formula  symmetry  method  remark  result  experiment
Hf2NH  P3m1  PBEsol with the coupling to phonons  -  Sommerfeld coefficient γ 1.97 mJ/(mol K²)  -
K2Mo3As3  P-6m2  r²SCAN+rVV10, from the Fermi surface  -  mean plasma frequency 1.64 eV  -
molybdenum dioxydibromide (MoO2Br2)  Fmm2  optB86b-vdW  -  density 4.24 g/cm³  -
spinel Lu2MgSe4  -  r²SCAN+rVV10  -  density-of-states mass of the electrons 0.38 mₑ; electron mass in the lightest direction 0.40 mₑ; electron mass in the heaviest direction 0.40 mₑ; electrons' distance to the next band at their edge 0.54 eV; density-of-states mass of the holes 2.05 mₑ; hole mass in the lightest direction 0.89 mₑ  -
LiZn2BS4  Pmn21  r2SCAN  -  calculated band gap 3.56 eV  -
Li2PdPtH2  P4/mmm  r2SCAN  -  phonon-limited resistivity at 300 K 3.7 μΩ cm  -
Sc5Pt4Si6  Immm  r2SCAN  -  density 7.85 g/cm³; energy above competing phases -19 meV/atom; cohesive energy 5.88 eV/atom; states at Fermi level 0.27 per eV per atom  -
Ba3Ga2Si2  Immm  r2SCAN  -  density 4.71 g/cm³; energy above competing phases -5 meV/atom; cohesive energy 3.58 eV/atom; states at Fermi level 0.35 per eV per atom  -
La3Ti2N6  I4/mmm  r2SCAN  -  phonon-limited resistivity at 300 K 61.6 μΩ cm  -
ZnSb2Po2I4  P3m1  HSE06+D3  -  volume 34.9 Å³ per atom  -
cubic SrF2  Fm-3m  HSE06  -  calculated band gap 8.96 eV  -
BaBeSiO4  Cm  r2SCAN  -  volume 13.7 Å³ per atom  -
KNbWO6  P2  r2SCAN  -  formation energy -2.60 eV per atom  -
Zn2(NH2)F3  Cm  HSE06  -  volume 12.6 Å³ per atom  -
caustic soda (NaOH)  P4/nmm  r²SCAN+rVV10  -  formation energy -1.44 eV per atom  NaOH (rhombic, Cmcm): formation enthalpy = -425 kJ/mol (298 K)
Ba3Ca2Au2Te2  R-3m  PBEsol  -  formation energy -1.07 eV per atom  -
LaMoN3  R3c  HSE06  -  calculated band gap 1.98 eV  -
LiBeAs  P4/nmm  HSE06  without LO-TO splitting  highest zone-center phonon 577 cm⁻¹  -
Ba2O(O2)  P4mm  r2SCAN  -  electronic permittivity 3.56; lowest optical vibration at Γ 66 cm⁻¹; highest vibration at Γ, with the longitudinal shift 922 cm⁻¹; mean frequency of the polar vibrations 129 cm⁻¹  -
LaCu2Ge2  I4/mmm  PBEsol  -  rise of the phonon-limited resistivity with temperature at 300 K 0.35 % per K  -
Hf3Pd4Bi4  I-42m  r²SCAN with spin-orbit coupling  -  spin splitting at the valence edge in r2SCAN 30 meV; Rashba coefficient of the valence edge in r2SCAN 0.54 eV Å; share of the valence edge's spins on one axis in r2SCAN 94 %; spin splitting at the conduction edge in r2SCAN 11 meV; Rashba coefficient of the conduction edge in r2SCAN 0.54 eV Å  -
Tl2PbGeI6  R3  r2SCAN  -  calculated band gap 1.88 eV  -
MgBe2Cl6  C2/c  r²SCAN+rVV10  -  formation energy -1.84 eV per atom  -
Rb2GeI2Br2  Fmm2  r²SCAN+rVV10  -  formation energy -1.27 eV per atom  -